Pb₂Ge₂SeSTe₂ (space group Pm, #6)
functional: BLYP
formation energy from the elements: -0.3 eV per atom

intermetallic SrCaAu₂Ga₂ (space group P3̄m1, #164)
functional: WC
formation energy from the elements: -0.7 eV per atom